Q: What does DFT-PBEsol give for ThNa$_{2}$P$_{2}$ (No. 164)?
A: The static k value is 21.4.